First-principles data

free-standing (001) slab of polar orthorhombic (Pca21) ZrO2 with 6 cation layers, polar along c, both faces bare and identified by their as-cleaved polarity
functional: one-shot HSE06 on r2SCAN+rVV10 orbitals and geometries
remark: not checked against measurements; the film left that phase as it relaxed, and what it became depends on the search
surface excess energy per unit area relative to the parent crystal, averaged over both sides: 1.276 J/m2
E_rel (reference: bulk monoclinic P21/c): 416.8 meV per cation